{"compound": "La2ReO4Cl2", "space_group": "Cmmm", "method": "r2SCAN+rVV10", "formation energy from the elements [eV/atom]": -2.8}